According to PBE0-D3(BJ), gaseous [Ba(OEt)2]2 has a dipole moment of 8.00 D, a HOMO energy of -5.54 eV, a theoretical HOMO-LUMO gap of 4.55 eV, a zero-point energy of 721.8 kJ/mol, a standard entropy at 298 K of 698 J/(mol K) and a harmonic wavenumber of the strongest infrared band of 1189 cm-1.